compound  space group  method  remark  result
Al2BiSb  I-42d  r2SCAN+rVV10  -  quadrupole coupling size (Bi) 4.32 MHz; highest NQR line (Bi) 0.720 MHz; field gradient Vzz (Sb) 0.28 ×10²¹ V/m²; field gradient's asymmetry (Sb) 0.00; quadrupole coupling size (Sb) 3.69 MHz; highest NQR line (Sb) 1.11 MHz
monoclinic AsSe2  C2/m, monoclinic  r2SCAN with spin–orbit coupling  -  valence spin splitting 0.00 meV; valence spin splitting coefficient α 0.00 eV Å; conduction spin splitting 0.00 meV; conduction spin splitting coefficient α 0.00 eV Å
orthorhombic ScMg6Zn6  Immm, orthorhombic  DFT-r2SCAN  -  shear modulus 45.2 GPa; Young's modulus 109 GPa; Poisson ratio 0.21; density 4.18 g/cm³; hydrostatic bulk modulus 62.6 GPa; universal anisotropy index 0.10
FeNi2Pd9  P4/mmm  DFT-r2SCAN  -  electrons per atom (filled shells, Fe 3d) 6.3; band centre from the Fermi level (filled shells, Fe 3d) -4.06 eV; electrons per atom (filled shells, Ni 3d) 8.7; band centre from the Fermi level (filled shells, Ni 3d) -1.88 eV; electrons per atom (filled shells, Pd 4d) 9.3; band centre from the Fermi level (filled shells, Pd 4d) -2.93 eV
LaGa2Al3  C2/m  DFT-r2SCAN  -  unscreened plasma energy of free electrons 4.69 eV; least unscreened plasma energy over polarisations 2.62 eV; lowest plasmon 13.77 eV; plasmonic quality −ε1/ε2 at 633 nm 0.34; sunlight absorbed by an opaque piece 31 %; daylight through a 10 nm film 15 %
Ga2CrVO6  R3  r2SCAN+U  -  field gradient Vzz (Cr) 0.33 ×10²¹ V/m²; field gradient's asymmetry (Cr) 0.00; quadrupole coupling size (Cr) 1.18 MHz; highest NQR line (Cr) 0.590 MHz; field gradient Vzz (V) 9.01 ×10²¹ V/m²; field gradient's asymmetry (V) 0.00
rhombohedral LaRu3Si7  R-3c, rhombohedral  DFT-r2SCAN  -  states at the Fermi level per eV per atom of its element (La 5d) 0.26; states at the Fermi level per eV per atom of its element (La 4f) 0.070; states at the Fermi level per eV per atom of its element (Ru 4d) 0.37; states at the Fermi level per eV per atom of its element (Si 3p) 0.20
triclinic Rb8CmO6  P-1, triclinic  r2SCAN+rVV10  -  volume 22 Å³/atom
tetragonal LaZn9Al2  I4_1/amd, tetragonal  DFT-r2SCAN  metallic, and in good metals electrons carry most of the heat  bulk over shear modulus 1.90; longitudinal sound speed 4.73 km/s; transverse sound speed 2.63 km/s; mean sound speed 2.93 km/s; Debye temperature 345 K; minimum lattice thermal conductivity 0.87 W/(m K)
tetragonal La2Rh4SnSb3  P-4m2, tetragonal  DFT-r2SCAN  -  shear modulus 41.2 GPa; Young's modulus 111 GPa; Poisson ratio 0.35; density 8.97 g/cm³; hydrostatic bulk modulus 123 GPa; universal anisotropy index 0.18
monoclinic La3FeSn3  C2/m, monoclinic  DFT-r2SCAN  -  elastic constant (C46) -0.1 GPa
monoclinic Rb2Sr2NpO6  C2/m, monoclinic  r2SCAN+U  -  volume 20 Å³/atom
Eu2AmTaO6  P21/c  DFT-r2SCAN  -  hole mass (at 6° from [10−1]) 27 m_e; hole mass (along b) 37 m_e; hole mass (at 26° from the normal to the bc plane) 38 m_e
tetragonal SrAu6Ge2  P4/mmm, tetragonal  DFT-r2SCAN  -  reflectance (450 nm) 59 %; reflectance (550 nm) 61 %; reflectance (633 nm) 61 %; reflectance (650 nm) 61 %
RbLiHgTe2  I-4m2  r2SCAN+rVV10  -  volume 32 Å³/atom
orthorhombic Ho2NiSn6  Cmmm, orthorhombic  DFT-r2SCAN  -  plasma frequency 4.51 eV; rms Fermi velocity 7.84 ×10⁵ m/s; resistivity times mean free path 20.0 ×10⁻¹⁶ Ω m²; lowest plasma frequency 2.57 eV; highest plasma frequency 5.49 eV; resistivity times mean free path along best axis 13.6 ×10⁻¹⁶ Ω m²
cubic Mg4Ir7As6  Im-3m, cubic  DFT-r2SCAN  -  sunlight absorbed by an opaque piece 53 %; daylight through a 10 nm film 23 %; mean interband ε2 from 800 to 2500 nm 17
Nb4VW5  P4/mmm  DFT-r2SCAN  -  colour CIELAB (L*) 79; colour CIELAB (a*) 1; colour CIELAB (b*) 1; colour CIELAB (C*) 1
orthorhombic lithium superoxide (LiO2)  Immm, orthorhombic  DFT-r2SCAN  -  states at the Fermi level per eV per atom of its element (O 2p) 0.49
tetragonal RbZnIn2Br5  I4/mcm, tetragonal  r2SCAN+rVV10  -  electrons per atom (filled shells, In 5p) 0.9; electrons per atom (filled shells, Br 4p) 5.5; band centre from the valence band top (filled shells, Br 4p) -2.59 eV
Sr3Rh2Sb4  C2/m  r2SCAN+rVV10  -  colour CIELAB (L*) 73; colour CIELAB (a*) 0.00; colour CIELAB (b*) 6; colour CIELAB (C*) 6
RbBiO3  R-3  r2SCAN with spin–orbit coupling  -  valence spin splitting 0.00 meV; valence spin splitting coefficient α 0.00 eV Å; conduction spin splitting 0.00 meV; conduction spin splitting coefficient α 0.00 eV Å
tetragonal strontium trisulfide (SrS3)  P-42_1m, tetragonal  DFT-r2SCAN  -  mean electron effective mass 0.89 m_e
C10H14N4S2  P21/c  DFT-HSE06  -  computed least direct gap 4.45 eV; computed band gap with spin-orbit coupling 4.27 eV
triclinic C11H12Cl2  P-1, triclinic  r2SCAN+rVV10  -  elastic constant (C44) 8.1 GPa; elastic constant (C55) 6.0 GPa; elastic constant (C66) 6.4 GPa; elastic constant (C14) -1.6 GPa; elastic constant (C15) 3.4 GPa; elastic constant (C16) 0.3 GPa
Y2In  P-62m  DFT-r2SCAN  -  states at the Fermi level per eV per atom of its element (Y 4d) 0.75; states at the Fermi level per eV per atom of its element (In 5s) 0.011; states at the Fermi level per eV per atom of its element (In 5p) 0.30
orthorhombic Ta2V3Mo3  Immm, orthorhombic  DFT-r2SCAN  -  nearest neighbours (V–Mo) 2.57 Å; nearest neighbours (Ta–Mo) 2.72 Å
orthorhombic Ag2Au2Al  Cmc2_1, orthorhombic  DFT-r2SCAN  -  states at the Fermi level 0.28 per eV per atom
triclinic C4H10CaN2O5  P-1, triclinic  r2SCAN+rVV10  -  mean electron effective mass 4.00 m_e
tetragonal BaAg2Au4  I4/mmm, tetragonal  DFT-r2SCAN  -  mean Bader basin volume (Ba) 22.9 Å³; mean Bader basin volume (Ag) 17.9 Å³; mean Bader basin volume (Au) 22.5 Å³
monoclinic Sr2Rh2Ga  C2/c, monoclinic  DFT-r2SCAN  -  plasma frequency 2.95 eV; rms Fermi velocity 4.49 ×10⁵ m/s; resistivity times mean free path 27.1 ×10⁻¹⁶ Ω m²; lowest plasma frequency 2.72 eV; highest plasma frequency 3.29 eV; resistivity times mean free path along best axis 22.4 ×10⁻¹⁶ Ω m²
Li4SnO4  Cmcm  DFT-r2SCAN  -  computed band gap 3.4 eV